* polar orthorhombic (Pca21) HfO2 with Ce on 6.25% of the cation sites, (111) film at 0% biaxial strain, one quasi-random Hf30Ce2O64 cell, lowest unconstrained path found for polarization reversal in 32 formula units: r²SCAN+rVV10 transition-state cell volume normalized per cation site 33.38 Å³, calculated band gap Eg (at the transition state) 2.33 eV